Compound & Space group & Theory & Heat of formation [eV atom⁻¹] \\
\hline
Zr2PdSb3 & P-4m2 & r²SCAN & -0.67 \\
Mg2ScNi3 & P4/mmm & RPA@r²SCAN & -0.25 \\
Cu4S3O & I-42m & r²SCAN & -0.28 \\
Rh3Pt & I4/mmm & DFT-LDA & -0.02 \\
AgAl4Si & P4/mmm & HSE & 0.08 \\
NbZr2CN2 & Imm2 & HSE & -1.40 \\
Ti5W & Cmmm & PET-OMat-S (machine-learned potential) & 0.04 \\
BeZn5S3Te3 & P3m1 & r²SCAN & -0.70 \\